monoclinic AgHg₂InSe₃S (Cm)
functional: r2SCAN
volume: 27.9 Å³ per atom

trigonal Nb₂WMoC₄(11-20) surface (P3m1), slab thickness = 5.9 Å
functional: HSE06
DOS near E_F (about ±0.2 eV): 0.412 states/eV per atom

Mg2In7 (P-31m), (10-10) surface, 10.3 Å film
functional: PBEsol
DOS near E_F (about ±0.2 eV): 0.458 states/eV per atom

Hf2PdGe2 (P4/mbm)
functional: PBEsol
formation enthalpy: -0.75 eV per atom

tetragonal LaPd₂Al₄Si (P4/nmm), neutral vacant palladium site (8-fold site), 32 atoms per supercell
functional: PBEsol
DOS near E_F (about ±0.4 eV): 0.381 states/eV per atom

orthorhombic SrS₂O (Aea2)
functional: r2SCAN
volumetric mass density: 3.002 g/cm3
mean NN distance: 1.943 Å
unit cell dimension a: 7.782 Å
cell parameter along the b axis: 7.646 Å
unit-cell edge length c: 6.238 Å
mean shortest distance from S to any other atom: 1.731 Å

monoclinic Sr₄P₂ClBr (P2/m)
functional: r2SCAN
remark: doubtful
direction-averaged hole mass m_h (harmonic mean): 0.971 mₑ

monoclinic ScSbSe₂S (Pm)
functional: r2SCAN+D3(BJ)
formation enthalpy: -1.17 eV per atom

Ag8Sn3 (C2/m), Ga substituting for Sn (next to 11 Ag and 1 Sn), 1 in 9
functional: vdW-DF
DOS near E_F (about ±0.4 eV): 0.294 states/eV per atom

chalcopyrite MgGeAs₂, nickel incorporated on the germanium sublattice, substitution level 1/8
functional: LDA
remark: doubtful: it includes the strain energy of another functional's geometry
energy of substitution: 1.74 eV

tetragonal Ca₂PdZn₄Si₃ (P-4m2), gallium incorporated on the zinc sublattice (site 3 of 3), substitution level 1/12
functional: PBEsol
remark: doubtful: it relaxed to a cell whose proportions differ from the given one's by over 8%
energy of substitution: -0.32 eV

HgZn2S3 (P3m1)
functional: LDA
direction-averaged hole mass m_h (harmonic mean): 0.296 mₑ
Voigt–Reuss–Hill shear modulus: 23.41 GPa
Young's modulus (Voigt–Reuss–Hill average): 63.85 GPa
stiffness matrix element C11: 108.8 GPa
stiffness matrix element C12: 58.07 GPa

HfCo4Ga3 (P4/mmm), W substituting for Hf, 1 in 4
functional: PBEsol
remark: doubtful: two programs disagree under PBEsol
energy of substitution: 1.62 eV

orthorhombic Zn₃In₂Ge₃N₈ (Cmm2)
functional: BEEF-vdW
DOS near E_F (about ±0.4 eV): 0.084 states/eV per atom

tetragonal HfPt₈(100) surface (I4/mmm), slab thickness = 16.8 Å
functional: HSE06
remark: doubtful: it includes the strain energy of another functional's geometry
surface energy per unit area: 2.23 J m-2

V4MoIr5 (P4/mmm)
functional: PBEsol
DOS near E_F (about ±0.2 eV): 0.964 states/eV per atom
Voigt–Reuss–Hill shear modulus: 142.0 GPa
Young's modulus (Voigt–Reuss–Hill average): 369.4 GPa
stiffness matrix element C11: 565.2 GPa
stiffness matrix element C12: 114.8 GPa
stiffness matrix element C13: 242.5 GPa

Sr2AuZn3 (Fmmm), neutral Sr interstitial, 36-atom cell
functional: HISS
DOS near E_F (about ±0.4 eV): 0.512 states/eV per atom

rhombohedral Ga₂Al₂NP₃(11-20) surface (R3m), slab thickness = 5.5 Å
functional: HSE06
surface energy per unit area: 0.73 J m-2

tetragonal Au₁₅AgIn₄ (P4/mmm), neutral vacant indium site (site 2 of 2), 40 atoms per supercell
functional: r2SCAN+SOC
DOS near E_F (about ±0.4 eV): 0.327 states/eV per atom

tetragonal Ba₄Sc₃O₁₀ (I4/mmm), neutral vacant oxygen site (site 2 of 4), 34 atoms per supercell
functional: r2SCAN
DOS near E_F (about ±0.4 eV): 0.848 states/eV per atom

ZnAl₂O₄ spinel (Fd-3m), arsenic incorporated on the zinc sublattice, substitution level 1/4
functional: HSE06
unit cell dimension a: 8.172 Å
mean distance between the dopant and its 4 nearest neighbours: 2.121 Å
relative change in volume per atom: 3.436 %

beta-Co
functional: PBEsol+DMFT
largest screened d-shell local moment in the paramagnetic phase: 0.613 Bohr magnetons
maximum short-time (τ = 0) d-shell moment: 1.577 Bohr magnetons

monoclinic La₄Y₂O₉ (Cm), neutral vacant oxygen site (site 9 of 9), relative to the pure elements, supercell of 30 atoms
functional: PBEsol
defect formation energy: 6.28 eV

ZrP2O6F2 (P-3m1), sheet, 1 layer
functional: r2SCAN-L
E_vac − E_CBM: 3.44 eV